First-principles data

crystal & space group & functional & lattice vibrational free energy at 50 K [meV per atom] & lattice vibrational free energy at 100 K [meV per atom] & lattice vibrational free energy at 200 K [meV per atom] & lattice vibrational free energy at 298 K [meV per atom] & lattice vibrational free energy at 600 K [meV per atom] & lattice vibrational free energy at 1000 K [meV per atom] \\
\hline
GaAl$_{2}$Sb$_{3}$ & Cc & r2SCAN+rVV10 & 33 & 29 & 9 & -22 & -157 & -396 \\
Mg$_{2}$SbN & P6$_{3}$/mmc & r²SCAN & 52 & 49 & 34 & 11 & -99 & -301 \\
MgCr$_{2}$Te$_{4}$ & Fd$\bar{3}$m & r2SCAN+rVV10 & 28 & 23 & 2 & -31 & -174 & -423 \\
Pd$_{7}$Se$_{4}$ & P2$_{1}$2$_{1}$2 & r²SCAN & 25 & 20 & -2 & -36 & -185 & -441 \\
Fe$_{12}$CoGe$_{3}$ & Pm$\bar{3}$m & r²SCAN & 36 & 34 & 18 & -7 & -128 & -347 \\
KCr3(SO4)2(OH)6 & R-3m & r2SCAN+U & 140 & 139 & 133 & 122 & 59 & -71 \\
K$_{2}$Mg$_{2}$Si$_{2}$O$_{7}$ & P$\bar{3}$1m & r²SCAN & 79 & 78 & 72 & 58 & -17 & -169 \\
IrAsSe & Pca2$_{1}$ & r²SCAN & 37 & 35 & 21 & -4 & -121 & -336 \\
CaVOSe2 & C2/m, No. 12 & r²SCAN & 39 & 36 & 19 & -7 & -130 & -351 \\
La$_{2}$MnZrS$_{6}$ & P2$_{1}$/c & r²SCAN & 33 & 30 & 11 & -17 & -148 & -380 \\
Zn$_{2}$MnAl$_{3}$S$_{8}$ & R$\bar{3}$m & r²SCAN & 45 & 44 & 32 & 11 & -95 & -293 \\
LaAuO$_{2}$ & P6$_{3}$/mmc & r²SCAN & 45 & 40 & 21 & -8 & -134 & -360 \\
PdF3 & P321 & r²SCAN & 47 & 44 & 30 & 7 & -103 & -307 \\
Ca2GaRhO5 & Cmc21 & r²SCAN & 64 & 63 & 55 & 40 & -45 & -212 \\
chalcopyrite MgGeAs$_{2}$ & - & r²SCAN & 35 & 31 & 13 & -15 & -143 & -373 \\
Cr2S2IBr & Pmm2 & r2SCAN+rVV10 & 37 & 33 & 16 & -11 & -137 & -362 \\
LiLaTiO$_{4}$ & P4/nmm & r²SCAN & 65 & 64 & 55 & 39 & -46 & -216 \\
InSnTe$_{3}$ & C2/m & r2SCAN+rVV10 & 14 & 5 & -29 & -75 & -260 & -567 \\
SrSi$_{7}$N$_{10}$ & Pc & r²SCAN & 108 & 107 & 102 & 92 & 35 & -90 \\
La$_{15}$GdO$_{24}$ & C2 & r²SCAN & 47 & 45 & 32 & 10 & -97 & -296 \\
Mn(N$_{2}$H$_{4}$)(SO$_{4}$) & Pccn & r²SCAN & 175 & 173 & 166 & 154 & 92 & -32 \\
double perovskite La2ZnIrO6 & - & r²SCAN & 54 & 52 & 40 & 19 & -82 & -273 \\
CdPtCl$_{6}$ & P$\bar{3}$1c & r2SCAN+rVV10 & 33 & 29 & 9 & -22 & -158 & -396 \\
Ca$_{3}$Pd$_{4}$Ge$_{4}$ & Immm & r²SCAN & 25 & 21 & -2 & -36 & -183 & -438 \\